Computed values

| Compound | Symmetry | System | Theory | Remark | Result |
|---|---|---|---|---|---|
| non-crystalline In–Ga–Zn oxide with [In]:[Ga]:[Zn] = 2:3:1 | - | O atom (neighbours Ga at 1.92 Å (which has 4 O), Zn at 1.98 Å (4 O), In at 2.13 Å (5 O), Ga at 2.17 Å (5 O); 2.05 Å from the defect) at an O vacancy with one H 3.4 Å away (charge 0; as H on metal; the missing O was bonded to 2 In and 2 Ga; the metals nearest to the vacant site are In at 2.2 Å, In at 2.3 Å, Zn at 2.4 Å, In at 2.7 Å and Ga at 3.2 Å) | HSE06 on r²SCAN geometries | not checked against measurements; a learned potential made the glass; this form is never the stable one in HSE06 | A$_{iso}$(¹⁷O) -49.9 MHz; ¹⁷O hyperfine tensor eigenvalue closest to zero -43.7 MHz; intermediate-magnitude principal component of the oxygen-17 hyperfine interaction -44.3 MHz; ¹⁷O HFC tensor principal value of greatest magnitude -61.7 MHz |
| intermediate in the aqueous oxidation of the Si-P bond of SiH2(OH)-PH2 (a cluster model of phosphorus-doped silicon) by H2O2 with HCl | - | 3 further explicit waters, etchant at 1 mol/L, its parts already together, multistep oxidation; at this point: adduct | B3LYP-D4/C-PCM | - | r(Si–P_leaving) 2.268 angstrom |
| hydrogen interstitial close to the amorphous Al$_2$O$_3$/amorphous SiO$_2$ interface | - | amorphous SiO$_2$ layer, 4.3 Å away from interface 2, bonded to 1 oxygen when the charge is +1 and to 1 silicon when it is -1 | TASK | one site in one model; its rebonding leaves an atom further out short of a bond; the H stays a proton, with its electrons on the stack's own atoms; its depth differs with its charge; the same calculation in HSE06 missed its lab check | U_eff (q = 0) -0.82 eV |
| Pca2₁ HfO$_2$ with 3.12% La on cation sites and 1.56% H on anion sites | - | stress-free, single Hf$_{31}$LaO$_{63}$H special quasirandom structure, collective polarization reversal through the Pbcm intermediate with oxygen crossing the cation planes | DFT (r2SCAN) | the same calculation in r2SCAN+rVV10 missed its lab check; real films switch at far lower fields | forward intrinsic coercive field (maximum-slope estimate from the switching path) 18.1 MV/cm; E$_c$ (intrinsic, max. path slope, backward) 18.1 MV/cm |
| interstitial O near the interface of amorphous Al2O3 on amorphous InGa3Zn2O8 | - | 4.4 Å into the amorphous InGa3Zn2O8 from interface 1, bonded to 1 In + 2 O at charge +2, bonded to 1 Ga + 1 In + 1 Zn at charge -2 | TASK | one site in one model; the defect moves or rebonds away from this site; its depth differs with its charge; the same calculation in HSE06 missed its lab check | U_eff (q = 0) 0.80 eV; U_eff (q = -1) -0.31 eV |
| cubic Y$_2$O$_3$ | - | pair made of a nitrogen substitutional on oxygen and a hafnium substitutional on yttrium (N$_\text{O}$–Hf$_\text{Y}$), charge -1, spin 1/2, on the Y site with 6 O at a mean 2.28 Å, about C1 symmetry, nucleus: Y with 6 O at 2.24 to 2.38 Å, 3.81 Å from the atom with the most spin | hybrid DFT (HSE06) | hardly checked against measurements for such a metal; the orbital term is left out, and may be large; the isotropic part lacks core polarization | isotropic HFCC of ⁸⁹Y -21.3 MHz; anisotropic ⁸⁹Y hyperfine parameter b (A∥ = a + 2b) -2.59 MHz |
| BN | F-43m | Sr on B's site, in the growth that favours it most, with chemical potentials relative to the elements of -1.38 eV for Sr and -1.6 eV for B | r²SCAN with HSE06 band edges | not converged with the cell's size; not checked against measurements | ΔE$_f$(q = -1) with the Fermi energy at the VBM 17.23 eV; defect formation energy E^f for a mid-gap Fermi level 14.34 eV |
| B- and P-doped silica glass with B:P:Si = 3:2:14 (simulated as Si$_{28}$B$_6$P$_4$O$_{75}$) | - | reaction Si-O + CH3OH → Si-OCH3 + H-O of one molecule with one Si-O bond, attack on Si bonded to 4 O, cleaving one typical 1.61 Å bond to O that bridges 2 Si at 137° | PBE0-D3(BJ) on r²SCAN+rVV10 geometries | the glass is a bond-switching model | calculated Γ-point band gap of the cell before the molecule is introduced 7.73 eV; calculated reactant-state energy gap of the cell at the Gamma point (molecule alongside) 7.30 eV; calculated product-state energy gap of the cell at the Gamma point 7.79 eV |
| (111) CdF$_2$ surface | - | reaction Cd(HCOO)* + F* + HCOOH(g) → Cd(HCOO)2* + HF(g) at a top Cd atom (originally bonded to 7 F), surface area of 1.50 nm² per cell | ωB97M-V//r²SCAN+rVV10 | not checked against measurements; a state may be metastable | ΔE of ligand uptake -0.27 eV |
| wurtzite AlN | - | pair made of an oxygen substitutional on nitrogen and a carbon substitutional on nitrogen (O$_\text{N}$–C$_\text{N}$), charge +1, spin 1/2, about C1 symmetry, nucleus: N with 4 Al at 1.86 to 1.94 Å, 3.08 Å from the atom with the most spin | hybrid DFT (HSE06) | - | p-orbital spin population in the atom's PAW sphere 0.038 electrons |
| MoO$_2$(acac)2 on Mo(321) bearing 5.4 Al per square nanometre | - | 1.67 nm² cell, acac: acetylacetonate | rev-vdW-DF2 | - | minimum Mo-Mo bond length between adsorbate and surface 2.64 angstrom; shortest Mo–Al bond length between adsorbate and surface 2.83 angstrom; shortest C–Mo bond length between adsorbate and surface 2.41 angstrom; shortest H–Mo bond length between adsorbate and surface 2.00 angstrom; shortest O–Mo bond length between adsorbate and surface 2.06 angstrom; shortest C–Al bond length between adsorbate and surface 2.21 angstrom |
| stepped silicon (001)-(2×1) surface, rebonded SB edge structure, all other surface sites capped by H | - | reaction PH2C(CH3)3(g) → PH2* + C(CH3)3* (dissociative adsorption) at two neighbouring rebonded atoms at a step's foot (bare Si and bare Si), A = 4.73 nm² per surface cell | RPBE//r²SCAN+rVV10 | not checked against measurements | adsorption energy before reaction (negative if bound) -0.76 eV; energy of reaction, from isolated reactants to product -1.78 eV |
| one Si atom on free-standing graphene with a 21.8° tilt boundary of pentagons and heptagons | - | - | HSE06-D3(BJ) on r²SCAN+rVV10 geometries | barely checked against measurements; a lower site may be missing | BE at the most stable site (vs. gas-phase atom, positive if bound) 1.64 eV; deepest-site energy referenced to an adatom on the defect-free sheet -1.10 eV |
| non-crystalline In–Ga–Zn oxide with [In]:[Ga]:[Zn] = 3:2:1 | - | Zn atom (bonded to 4 O; 3.11 Å from the defect) at interstitial H (charge +1; as a hydroxyl; nearest metals In at 2.6 Å, In at 2.7 Å, In at 2.7 Å, Ga at 2.8 Å and In at 3.0 Å) | LAK on r²SCAN geometries | such values missed their lab check; a learned potential made the glass | ⁶⁷Zn NQCC (C_Q) 18.1 MHz |
| amorphous SiO2 between TiN(001) electrodes with 1.7 more O per nm² | - | N atom (bonded to 1 Si at 1.72 Å and 5 Ti at 2.16 to 2.66 Å; 3.0 Å from the defect's centre; 0.5 Å outside the electrode's outer plane) at an N vacancy (in the electrode's outer plane) in a stack | PBEsol ΔSCF on r²SCAN geometries | atoms' shifts narrowly missed their lab check; one small model of the interface | N 1s core-level shift relative to the same atom in the defect-free structure 0.24 eV; N 1s initial-state shift referenced to the same atom without the defect 0.22 eV; final-state component of the N 1s CLS vs. the same atom in the defect-free cell 0.02 eV |
| aqueous reaction Si(OH)$_3$-OH + H$_3$O⁺ (acid hydrolysis of the Si-O bond) | - | with 1 more explicit water and 1 M etchant, adduct-forming associative path | r²SCAN-D4/SMD//B3LYP-D4 | this method missed its lab check; with so few waters the separated reactants lie too high, so the etchant seems too reactive | G$_{rel}$ of the reactant complex (RC) at 25 °C, with the infinitely separated reactants set to zero 19.8 kJ/mol; free energy ΔG of the reaction intermediate referenced to infinitely separated reactants (adduct, 25 °C) 60.2 kJ/mol; Gibbs free energy of the product complex relative to the separated reactants at 25 °C 20.0 kJ/mol |
| the aqueous cleavage of the Si-O bond of SiF3-OSn(OH)3 (a cluster model of a silicate of Sn) by acid hydrolysis with H3O⁺ | - | 3 further explicit waters, etchant at 1 mol/L, associative path | ωB97M-V/C-PCM//B3LYP-D4 | this method missed its lab check; a structure keeps a stray imaginary mode; the metal has fewer neighbors than in many solids, so may react far more easily than its film; the metal may hold too few waters; forms with a further bridge, which can be much lower, were left out | overall free-energy barrier ΔG‡ (25 °C, largest climb from the reactants or any earlier minimum) 44.6 kJ/mol; base-10 logarithm of the per-bond Eyring rate in s⁻¹ at 25 °C and an etchant concentration of 1 mol L⁻¹ 5.0 |
| fluorine interstitial close to the amorphous Al$_2$O$_3$/amorphous InGaZn$_4$O$_7$ interface | - | 5.3 Å into the amorphous Al2O3 from interface 1, bonded to 2 Al at charge +1, bonded to 1 Al at charge -1, Fermi level at the VBM of amorphous InGaZn4O7, against F2 molecules | DFT (r2SCAN) | one site in one model; includes a wider rearrangement of the stack; not checked against measurements | defect formation energy E$_f$ for q = 0 -0.93 eV |
| individual aluminum atom adsorbed on the (110) surface of copper under an equibiaxial compressive strain of 3% | - | - | transition-state theory on PBEsol with r²SCAN+rVV10's prefactor | not checked against measurements; the adatom is metastable, as it's lower once it enters or rearranges the surface | hop frequency per pathway in the second easiest direction at 25 °C 8.3e-09 s⁻¹; hop frequency per pathway in the second easiest direction at 100 °C 0.00013 s⁻¹; hop frequency per pathway in the second easiest direction at 250 °C 8.5 s⁻¹; hop frequency per pathway in the second easiest direction at 400 °C 3900 s⁻¹ |
| fivefold site of ScF$_3$(100) | - | top Sc atom (originally bonded to 5 F) carrying 2 tfac (the surface has 2 F fewer; tfac = trifluoroacetylacetonate), surface area of 1.62 nm² per cell | r²SCAN+rVV10 | a state may be metastable; includes a rearrangement of the surface | q$_{Bader}$(Sc) 2.26 e; sum of the Bader charges of the ligands -1.40 e; outward movement of the Sc atom 0.12 angstrom; smallest bond length linking the scandium atom to the surface 2.00 angstrom; number of remaining Sc–surface bonds 4 |
| wurtzite ZnO | P63mc | Ir on Zn's site, in its lowest form at each charge | DFT (r2SCAN) | not checked against measurements | defect relaxation volume in charge state +2 at E$_F$ = E$_{VBM}$ 11.8 Å³; defect relaxation volume in charge state +2 at E$_F$ = E$_{CBM}$ 15.1 Å³; slope of defect formation energy vs. (001) biaxial tensile strain, charge state +2, Fermi level at VBM -187 meV/%; rate of change of the formation energy with uniaxial-stress tensile strain along [100], q = +2, Fermi energy at the valence band edge, lowest value over orientations -70 meV/%; max ∂E$_{form}$/∂ε for [100] uniaxial stress, tension positive, maximum taken over orientations, charge state q = +2, ε$_F$ = VBM -8 meV/% |
| an O vacancy with added Cl near the interface of amorphous HfO2 on amorphous SiO2 | - | 1.2 Å into the amorphous HfO2 from interface 1 | HISS | one site in one model; a nearby site is lower; a lower state of another sort isn't counted; a lower structure may be missing; includes a wider rearrangement of the stack; not checked against measurements | binding energy of Cl relative to a free Cl atom (positive if bound), Fermi level at the VBM of amorphous HfO$_2$ 0.55 eV; dissociation energy for release of a free Cl atom, E$_F$ at midgap of a-HfO$_2$ 3.73 eV |
| the reaction TiI4* → TiI3* + I* on Si-terminated C54-TiSi2(111) precovered with 8.8 CH3 per nm² | - | 1.36 nm² cell | RPBE//rev-vdW-DF2 | the surface itself rearranges; the layer rearranges into a higher form than its reference, and a lower one may exist; may include a further rebuilding of the surface | E$_{TS}$ − E(gas-phase reactant) 2.37 eV |
| SiO$_2$(101) (α-cristobalite, 4.9 single silanols/nm²) | - | band of the symmetric C-H stretch of CH3 bonded to N (5 modes per cell) at the reacting site after the step Zr-O-H* + Hf(NMe2)4 → Zr-O-Hf(NMe2)3* + HNMe2 (earlier: ZrCl4 binds at O-H and loses Cl as HCl, then H2O replaces the grafted group's Cl with OH, releasing HCl (three times)), in-plane cell area of 1.6 nm² | rev-vdW-DF2 | the product may have lower forms | avg. bond length (stretching bonds) 1.110 angstrom |
| Ta diffusion along the coincidence interface of Mo(001) with TiN(001) | - | surface cell ratio 8:9, misorientation 45°, ε1 = -0.7% and ε2 = -0.7% in TiN | RPBE | the same calculation in r2SCAN missed its lab check; an idealized interface | activation energy for diffusion along [010] (including any defect formation energy) 2.58 eV; activation energy for diffusion along [-100] (including any defect formation energy) 2.58 eV |
| monoclinic HfO$_2$ | - | pair made of a silicon substitutional on hafnium and a lutetium substitutional on hafnium (Si$_\text{Hf}$–Lu$_\text{Hf}$), charge 0, spin 1/2, about C1 symmetry, nucleus: Hf with 7 O at 2.05 to 2.23 Å, 2.16 Å from the atom with the most spin | hybrid DFT (HSE06) | a lower, rearranged state exists; the isotropic part lacks core polarization | ¹⁷⁷Hf A-tensor eigenvalue of smallest magnitude -8.74 MHz; intermediate-magnitude principal value of the ¹⁷⁷Hf hyperfine tensor -8.93 MHz; ¹⁷⁷Hf principal hyperfine coupling constant (largest in magnitude) -10.2 MHz |
| non-crystalline SiOCN with 11 atom % H (represented by Si$_{40}$O$_{40}$N$_{18}$C$_{10}$H$_{14}$) | - | reaction Si-O + HBr → Si-Br + H-O of one molecule with one Si-O bond, local geometry of one site selected for a low transition state: Si–O 1.63 Å, Si–O–Si 144°, 4 O nearest neighbours at the attacked Si, 2 Si at the leaving O | PBE0-D3(BJ) on r²SCAN+rVV10 geometries | the glass is a bond-switching model | calculated Γ-point band gap of the cell before the molecule is introduced 6.46 eV; calculated reactant-state energy gap of the cell at the Gamma point (molecule alongside) 6.47 eV; calculated band gap E$_g$ at Γ for the transition structure 5.84 eV; calculated product-state energy gap of the cell at the Gamma point 6.44 eV |
| CH$_4$ on 1 ML fcc-site H preadsorbed on Co(0001) | - | 1.19 intact molecules per nm² | vdW-DF2 | not checked against measurements | binding energy to the surface (negative if bound) -0.13 eV |
| single nickel adatom on a bare TaC(100) surface | - | - | r²SCAN+rVV10 | - | minimum adatom–C distance at the TS of the lowest-barrier hop 2.03 angstrom; elevation above the unadsorbed surface's outermost atom at the activated state of the easiest hop 1.47 angstrom; q$_{Bader}$(TS), lowest-barrier hop 0.00 e; size of the adatom's Hirshfeld spin moment at the activated state of the easiest hop 0.00 μ_B |
| amorphous indium zinc oxide with an atomic In:Zn ratio of 1:5 | - | O atom (neighbours Zn at 1.89 Å (which has 4 O), Zn at 1.95 Å (4 O), Zn at 1.98 Å (4 O), Zn at 2.05 Å (4 O); 3.9 Å from the defect) at an O vacancy (charge +2; the missing O was bonded to 2 In and 2 Zn; nearest metals In at 2.2 Å, Zn at 2.2 Å, In at 2.4 Å, Zn at 2.5 Å and Zn at 3.2 Å) | DFT (r2SCAN) | such values missed their lab check; a learned potential made the glass; the structure isn't a minimum in HSE06 | ¹⁷O quadrupolar coupling constant C_Q -1.68 MHz; quadrupole asymmetry parameter η 0.81 |
| a-In-Ga-Zn-O (In:Ga:Zn = 1:4:1) containing an H_i defect | - | site average | DD-PBE0 + transition-state theory with r²SCAN prefactors | a learned potential made the glass; not checked against measurements; in r2SCAN it would probably ionise first at some sites | log10 of the hop rate (s⁻¹) for the lowest-barrier H jump between metal atoms, charge state -1, 100 °C 0.6 |
| an extra Bi atom in amorphous Ti47N33O20 | - | relaxed from the largest voids, mean over sites | PBEsol on r²SCAN geometries | the same calculation in r2SCAN missed its lab check; a learned potential made the glass; other atoms move most in some hops; single hops understate the barrier to diffusion | lowest hopping barrier (single jump) 2.33 eV; insertion energy at the transition state of the easiest hop, with respect to bulk Bi 3.98 eV |